First-principles data

crystal, symmetry, case, method, remark, cleavage energy Ecl [J m⁻²]
NbWMoS₆, "Cm, monoclinic", "isolated sheet, number of layers: 2", PBE+D3(BJ), -, 0.63
2H-SnS₂, "P3̄m1, trigonal", "isolated sheet, number of layers: 4", MACE-MPA-0+D3(BJ) (machine-learned potential), -, 0.35
TiPS₃, "R3̄, rhombohedral", "isolated sheet, 1L nanosheet", optB86b-vdW, doubtful: it includes the strain energy of another functional's geometry, 0.38
SnPtS₂Se₂, "Pm, monoclinic", "isolated sheet, 1L nanosheet", PET-MAD-S 1.6+D3(BJ) (machine-learned potential), -, 0.38